Calculated properties

monoclinic Sr6SeS5 in C2/m by r²SCAN+rVV10 -> distance to the next valence band 0.00 eV
C10H13ClN3O3P in P-1 by r²SCAN+rVV10 -> distance to the next valence band 0.06 eV
orthorhombic CaCs2Br3Cl in Immm by r²SCAN+rVV10 -> distance to the next valence band 0.00 eV
cubic ordered Mg0.75Hg0.25S in P-43m by r²SCAN -> distance to the next valence band 0.00 eV
trigonal TbCsGeBr6 in P312 by r²SCAN+rVV10 -> distance to the next valence band 0.94 eV
MgAlF5·2H2O in Imma by r²SCAN -> distance to the next valence band 0.05 eV
monoclinic C14H13AgClN5O4 in P21/m by r²SCAN+rVV10 -> distance to the next valence band 0.06 eV
monoclinic PbCa2SrBr8 in P2/m by r²SCAN+rVV10 -> distance to the next valence band 0.48 eV
triclinic ordered Cs0.5Na1.5U2MoO10 in P-1 by r²SCAN -> distance to the next valence band 0.19 eV
tetragonal Al2TeS2 in I41md by r²SCAN+rVV10 -> distance to the next valence band 0.02 eV
tetragonal ZnCaSbF in P4/nmm by r²SCAN -> distance to the next valence band 0.00 eV
rhombohedral AgTi2P3O12 in R-3c by r²SCAN -> distance to the next valence band 0.00 eV
CaZnOS in Pca21 by r²SCAN -> distance to the next valence band 0.04 eV
monoclinic GaAgNaCl5 in C2/c by r²SCAN+rVV10 -> distance to the next valence band 0.00 eV
monoclinic ordered BaSe0.25S0.75 in P2/m by r²SCAN+rVV10 -> distance to the next valence band 0.26 eV
triclinic GaPOSe3 in P1 by r²SCAN -> distance to the next valence band 0.35 eV
trigonal Nb3SI4Br3 in P3m1 by r²SCAN+rVV10 -> distance to the next valence band 0.00 eV
trigonal ThCeN3H in P3m1 by r²SCAN -> distance to the next valence band 0.31 eV
rhombohedral SnIn2SrBr6 in R3 by r²SCAN+rVV10 -> distance to the next valence band 0.08 eV
rhombohedral AcNa2RbCl6 in R3 by r²SCAN+rVV10 -> distance to the next valence band 0.00 eV
rhombohedral Fr6PoO6 in R-3 by r²SCAN+rVV10 -> distance to the next valence band 0.00 eV
triclinic C2H6AuO2PS2 in P-1 by r²SCAN+rVV10 -> distance to the next valence band 0.27 eV
orthorhombic TiHgRb2S4 in Fddd by r²SCAN+rVV10 -> distance to the next valence band 0.32 eV
hexagonal CaH2 by r²SCAN -> distance to the next valence band 2.11 eV